Simulation summary

formula	case	theory	remark	lowest segregation energy, referenced to a substitutional site in bulk Cu (negative values favour segregation) [eV]
Al impurity at the fcc-Cu Σ13(431)[1̄11] STGB	one segregated atom for every 0.98 nm² of boundary	DFT (PBEsol)	the same calculation in r2SCAN missed its lab check	-0.24